Simulation summary

DFT-PBEsol run on W3MoC4 (P-6m2) finished: elastic stiffness c33 = 964.8 GPa, elastic stiffness c44 = 309.7 GPa, polycrystalline Poisson's ratio ν (Hill average) = 0.210, speed of sound (longitudinal, polycrystalline) = 7.465 km s⁻¹, polycrystalline transverse sound velocity = 4.524 km s⁻¹, θD^el = 685.1 K
HSE12s run on cubic GaGd₃O (Pm3̄m, #221) (remark: not the ground state) finished: lowest zone-centre optic mode frequency (negative when imaginary) = 76.40 cm-1
DFT-PBEsol run on monoclinic In₂RbCsO₂ (Cm, #8) finished: directionally averaged hole effective mass (harmonic mean) = 1.041 mₑ, GH = 13.84 GPa, VRH-averaged elastic modulus E = 34.71 GPa, polycrystalline Poisson's ratio ν (Hill average) = 0.254, speed of sound (longitudinal, polycrystalline) = 2.848 km s⁻¹
revTPSS run on tetragonal SnCaTe₂ (P4/mmm, #123), -3% biaxial strain in the (001) plane (remark: doubtful: the gap is so narrow that the bands may be crossed or inverted) finished: calculated band gap Eg = 0.1 eV
DFT-PBEsol run on monoclinic ZnAg₂SiO₄ (Pc, #7), -1.5% biaxial strain in the (001) plane (remark: without LO-TO splitting) finished: highest Γ-point phonon frequency = 906 cm-1
DFT-r2SCAN run on orthorhombic SiGe (Amm2, #38) finished: lowest zone-centre optic mode frequency (negative when imaginary) = 76.73 cm-1
DFT-HSE06 run on cubic AuPtScMg (F4̄3m, #216), on the lattice of MgScPtCu finished: near-Fermi-level density of states (DOS, window half-width ≈ 0.2 eV) = 0.364 states/eV per atom, average vF = 10.04 10⁵ m/s
DFT (LDA) run on trigonal Ba₂SH₂ (P3̄m1, #164) finished: lowest zone-centre optic mode frequency (negative when imaginary) = 75.03 cm-1
MACE-MPA-0 (machine-learned potential) run on orthorhombic ZnCd₂SSe₂ (Imm2, #44) finished: lowest zone-centre optic mode frequency (negative when imaginary) = 43.48 cm-1
DFT-r2SCAN run on Al2SiS (I-42d), +2% uniaxial strain along [100] finished: unit-cell parameter c = 11.20 Å, density = 2.182 g cm⁻³, mean nearest-neighbor separation = 2.409 Å, shortest bond length from S to its first coordination sphere = 2.421 Å, d_max from S to its first coordination shell = 2.432 Å, strain averaged over the two transverse directions = -0.680 %
DFT-r2SCAN run on Sr2HfS4 (Pbam), -1% uniaxial strain along [010] finished: lowest zone-centre optic mode frequency (negative when imaginary) = 16.58 cm-1, average high-frequency dielectric constant = 5.407, orientationally averaged refractive index in the long-wavelength limit = 2.325
HISS run on tetragonal Hg₄ZnSe₄Te (I4̄m2, #119) finished: calculated band gap Eg = 0.3 eV